Task: estimate the r²SCAN result for CsRbTe in F-43m.
Answer: formation energy -1.22 eV per atom

Task: estimate the LDA result for ZrPt3S5Te3 in No. 156 (remark: doubtful: it includes the strain energy of another functional's geometry).
Answer: formation energy -0.64 eV per atom

Task: estimate the vdW-DF2 result for Ag5ZrO3 in No. 157.
Answer: formation energy -1.03 eV per atom

Task: estimate the vdW-DF3-opt1 result for PtRu4Ti3 in No. 47 (remark: doubtful: it includes the strain energy of another functional's geometry).
Answer: formation energy -0.51 eV per atom

Q: What does LDA give for NiMoAlTi in No. 35?
A: The formation energy is -0.35 eV per atom.

Task: estimate the GGA-PBEsol result for MgCd4Se5 in I-4m2.
Answer: formation energy -0.69 eV per atom

Q: What does LDA give for NbWS4 in No. 187 (remark: doubtful: it includes the strain energy of another functional's geometry)?
A: The formation energy is -1.12 eV per atom.

Task: estimate the HSE result for Ga2BNSb2 in No. 44.
Answer: formation energy 0.18 eV per atom

Q: What does MACE-MPA-0 (machine-learned potential) give for ordered YZn2Al0.5Ga1.5 in No. 21?
A: The formation energy is -0.42 eV per atom.

Task: estimate the MS2 result for Cu2LiTlBr4 in No. 23 (remark: doubtful: it includes the strain energy of another functional's geometry).
Answer: formation energy -0.71 eV per atom

Task: estimate the PET-OMat-S (machine-learned potential) result for Be2GeSiP4 in I-4.
Answer: formation energy -0.35 eV per atom

Q: What does LDA give for MgYPdCu in F-43m?
A: The formation energy is -0.49 eV per atom.

Q: What does MACE-MPA-0 (machine-learned potential) give for ordered W0.5Mo0.5Ge0.25Si1.75 in No. 99?
A: The formation energy is -0.38 eV per atom.

Task: estimate the GGA-PBEsol result for K2CaGe2S4 in C2/m.
Answer: formation energy -1.08 eV per atom

Q: What does HSE give for InGaAsP in R3m?
A: The formation energy is -0.22 eV per atom.

Q: What does GGA-PBEsol give for AlGe in No. 36?
A: The formation energy is 0.08 eV per atom.

Q: What does vdW-DF3-opt1 give for Al5N2P2As in No. 160?
A: The formation energy is -0.66 eV per atom.

Task: estimate the vdW-DF3-opt2 result for InAlAgLa in No. 216.
Answer: formation energy -0.31 eV per atom

Task: estimate the LAK result for Pd2La2SiAs in No. 187 (remark: doubtful: it includes the strain energy of another functional's geometry).
Answer: formation energy -1.10 eV per atom

Q: What does optB88-vdW give for ordered YHf0.75Zr0.25Pb in No. 12 (remark: doubtful: it includes the strain energy of another functional's geometry)?
A: The formation energy is -0.29 eV per atom.

Q: What does LDA give for PbCaTe2 in No. 123?
A: The formation energy is -1.07 eV per atom.

Q: What does r²SCAN+SOC give for Ga5AlN6 in P3m1?
A: The formation energy is -0.80 eV per atom.

Q: What does HSE give for ordered Ba0.25Ca0.75O in No. 123?
A: The formation energy is -2.76 eV per atom.

Q: What does r²SCAN give for Zn5Sr in No. 191?
A: The formation energy is -0.18 eV per atom.

Q: What does r²SCAN give for RuPt2Ag in P4/mmm?
A: The formation energy is 0.01 eV per atom.

Q: What does GGA-PBEsol give for CdPb5S2Se4 in P1?
A: The formation energy is -0.52 eV per atom.

Q: What does AM05 give for Mo3Ti in No. 123?
A: The formation energy is -0.11 eV per atom.

Q: What does GGA-PBEsol give for ordered Sr0.25Ca0.75RuP in No. 107?
A: The formation energy is -0.87 eV per atom.

Task: estimate the MACE-MPA-0 (machine-learned potential) result for Mg3HgTe4 in R3m.
Answer: formation energy -0.72 eV per atom

Task: estimate the WC result for ZnIn2SiN4 in No. 6 (remark: doubtful: it includes the strain energy of another functional's geometry).
Answer: formation energy -0.29 eV per atom

Task: estimate the GGA-PBEsol result for Nb4C3N in No. 123.
Answer: formation energy -0.77 eV per atom

Task: estimate the rVV10 result for Ge3S4Se2 in No. 12.
Answer: formation energy -0.21 eV per atom